DFT results

When a W substitutional on Hf paired with a Zr vacancy in monoclinic HfZrO4 (Pc, monoclinic) (an ordered alloy, in its lowest form at each charge) is calculated with HSE06 (remark: the supercell may bias an open shell's anisotropy; not checked against measurements), the change in formation energy at a hydrostatic volume change of -1.5% (charge -3, Fermi level at the valence band top) is 99 meV, the change in formation energy at a hydrostatic volume change of +1.5% (charge -3, Fermi level at the valence band top) is -126 meV, the change in formation energy at -2% biaxial strain in the (001) plane (charge -3, Fermi level at the valence band top) is -56 meV, the change in formation energy at +2% biaxial strain in the (001) plane (charge -3, Fermi level at the valence band top) is -215 meV, the change in formation energy at -1% strain under uniaxial stress along [100] (charge -3, Fermi level at the valence band top) is -46 meV and the change in formation energy at +1% strain under uniaxial stress along [100] (charge -3, Fermi level at the valence band top) is 15 meV.

We ran r²SCAN on an O atom (bonded to 3 Ga; 3.03 Å from the defect) at interstitial H (charge -1; as a hydroxyl; nearest metals Ga at 2.6 Å, Zn at 2.7 Å, Ga at 3.1 Å, Ga at 3.2 Å and Ga at 3.3 Å) in amorphous gallium-zinc oxide (5:1 Ga:Zn) (remark: not checked against measurements; a learned potential made the glass; metals trap two of the electrons, and in HSE06 such forms are almost never as stable as charge +1; includes a lasting rearrangement of the glass; without the cell's charged background, about 0.2 eV higher per unit of positive charge; with the core hole its sign may differ) and found that its initial-state O 1s binding-energy shift (relative to its element's mean in the defect-free film) is 0.24 eV and its initial-state O 1s binding-energy shift (relative to the same atom without the defect) is -0.35 eV.

We ran r2SCAN-D4//ωB97X-D3(BJ) on gaseous MgCl(NH2) (name: amidochloromagnesium) (remark: not checked against measurements) and found that its vertical ionization energy is 8.99 eV, its adiabatic ionization energy is 8.79 eV, its vertical electron affinity is 0.25 eV, its adiabatic electron affinity is 0.73 eV and its anion vertical detachment energy is 1.40 eV.

When wurtzite-structure Al0.75Sc0.25N with 8.33% of its cation sites occupied by Y ((0001) film at -3% biaxial strain, one quasi-random Al32Sc12Y4N48 cell) is calculated with LDA (remark: the same calculation in r2SCAN+rVV10 missed its lab check), the electromechanical coupling kt² is 10.1 %.

We ran r2SCAN+rVV10 on HfCl4 adsorbed on a full inhibitor layer of benzenethiol (bound by PhSH → C6H5* + S* + ½ H2; 2.0 per nm²) on bare tungsten(110) (1.48 nm² cell) (remark: not checked against measurements) and found that its molecular adsorption energy (negative if bound) is -1.31 eV.

We ran r2SCAN+rVV10 on N2H4 on the bare MgO(100) surface (coverage 0.71 per nm², intact) and found that its net Bader charge on the adsorbate is -0.04 e and its vacuum level shift on adsorption is -0.69 eV.

We ran r2SCAN with HSE06 band edges + a polaron self-interaction correction on a Sr substitutional on In in bixbyite In2O3 (Ia-3, cubic) (on the 8a site with 6 O neighbours at a mean 2.18 Å) (remark: this method missed its lab check on levels) and found that its zero phonon line (electron capture at charge 0) is 1.69 eV, its relaxation energy (electron capture at charge 0) is 0.88 eV, its mean phonon energy (electron capture at charge 0) is 49 meV, its lower bound on the Huang Rhys factor (electron capture at charge 0) is 18.0, its classical barrier to nonradiative capture (electron capture at charge 0) is 0.19 eV and its emission width at 300 K (electron capture at charge 0) is 0.57 eV.

When an O atom (bonded to 1 In and 3 Zn at 1.89 to 2.28 Å) in a-InGaZnO4 (low density, 5.24 g/cc) (defect-free, quenched sample 2) is calculated with r2SCAN with semicore states (remark: such values missed their lab check; a learned potential made the glass), the quadrupole coupling C_Q of ¹⁷O is -2.14 MHz.

When the gas-phase dissociative ionization e⁻ + Hdmap → CH2NMe2 + CH3CHOH⁺ + 2 e⁻ (parent molecule: 1-dimethylamino-2-propanol) is calculated with PBE0-D3(BJ)//ωB97X-D3(BJ), the thermochemical threshold energy at 0 K is 9.93 eV.

We ran PBE0-D3(BJ) on r2SCAN+rVV10 geometries on the reaction Si-O + H2O → Si-OH + H-O of one molecule with one Si-O bond in CaMgSi2O6 (amorphous) (lowest found in a search over such bonds) (remark: barely checked against measurements; a learned potential made the glass; probably about 0.2 eV too low, to judge by coupled cluster on molecules; the search is unsure in glasses with a metal) and found that its transition-state energy (relative to the free gas and the empty glass) is -0.13 eV.

We ran transition-state theory on PBEsol with r2SCAN+rVV10's prefactor on a single molybdenum adatom at the B-type step edge, with its triangular microfacet, on copper (111) (remark: the same calculation in r2SCAN+rVV10 missed its lab check on barriers; the adatom is metastable, as it's lower once it enters or rearranges the surface) and found that its rate per path of hopping along the step's foot (25 °C) is 9e+07 s⁻¹, its rate per path of hopping along the step's foot (100 °C) is 6.5e+08 s⁻¹, its rate per path of hopping along the step's foot (250 °C) is 6.1e+09 s⁻¹ and its rate per path of hopping along the step's foot (400 °C) is 2.1e+10 s⁻¹.

When phosphorus incorporated at one Al lattice site 1.1 Å beneath the Al3Ti(110) surface (Al-terminated) is calculated with rev-vdW-DF2 (remark: this method missed its lab check on pure metals), the substitution energy (P taken from gaseous PH3 minus 3/2 H2, Al returned to solid Al) is -0.83 eV and the segregation energy (from the like site 4.0 Å deep, negative if this site is favored) is 0.22 eV.